Computed values

1. Si7C (space group Pmm2): HSE06 calculated bandgap 0.21 eV
2. ScCd3AlO6 (space group R3m), P = 16 GPa: r2SCAN+rVV10 calculated bandgap 1.01 eV
3. MnCu2Ga (space group Fm-3m): WC net magnetization 0.89 μB/atom
4. BaSr3H4As4 (space group Imm2): rev-vdW-DF2 volume 24.8 Å3/atom
5. Ga2Al2PAs3 (space group Fmm2): r2SCAN (remark: without LO-TO splitting) highest Γ-point phonon frequency 416 1/cm
6. Rh3P3ICl5 (space group P31m): r2SCAN+D3(BJ) electron band mass 0.51 m_e
7. ZnSe (zinc(II) selenide): LDA (remark: doubtful) direction-averaged optical dielectric constant 7.575, n_∞ (orientational average) 2.752 [expt.: electronic permittivity 6.2 (zincblende, 300 K), refractive index 2.4 (at 2500 nm)]
8. HgF (space group I4/mmm): vdW-DF2 (remark: without LO-TO splitting) highest Γ-point phonon frequency 294 1/cm
9. Fe4Ir (space group I4/m): r2SCAN wavenumber of the lowest-lying optical phonon at the Brillouin zone centre (negative if imaginary) 162.4 1/cm
10. Ca6InGaO2 (space group Fm-3m), P = 1 GPa: r2SCAN (remark: without LO-TO splitting) highest Γ-point phonon frequency 343 1/cm
11. BiCuO4 (space group Cmmm): HSE06 wavenumber of the lowest-lying optical phonon at the Brillouin zone centre (negative if imaginary) -412.3 1/cm
12. Ca3Cu2Zn2P4 (space group P-3m1), [0001] axis strained uniaxially by -1.5%: MN15 calculated direct band gap 2.726 eV, E(ε) − E(0) 1.868 meV per atom, σ (uniaxial, tension positive) -1.727 GPa
13. Sr4NiPtCu2P4 (space group Imm2): PBEsol volume 20.2 Å3/atom
14. CaMgZnWO6 (space group R3): WC formation energy from the elements -2.37 eV atom⁻¹
15. HfZrPtSe6 (space group P3m1), (0001) in-plane biaxial strain of -1%: optPBE-vdW E(ε) − E(0) 2.240 meV per atom, average of the two in-plane principal stresses (tension taken as positive) -1.402 GPa
16. TaTiNb4Si4 (space group P4/m), ε_biax = +1% in the (001) plane, all other strains zero: LDA (VWN) density of states within about 0.2 eV of the Fermi energy 0.580 states/eV per atom